Simulation summary

When a (011)-oriented surface of LaY7O12 in No. 15 is calculated with DFT-r2SCAN, the electron affinity (semilocal DFT) is 1.34 eV and the ionization potential (semilocal DFT) is 5.98 eV.

When a neutral vacant oxygen site in BaTa6O16 in No. 38 is calculated with DFT-r2SCAN, the change in total cell magnetization due to one vacancy is 0.00 μ_B.